First-principles data

[MACE-MPA-0 (machine-learned potential)] FeNi2 (I4/mmm): formation energy = -0.05 eV/atom
[PET-MAD-S 1.6 (machine-learned potential)] tetragonal YB4 (#127): formation energy = -0.68 eV/atom [expt.: formation enthalpy -261.7 kJ/mol (UB4 type, 298 K, reaction calorimetry with Pt)]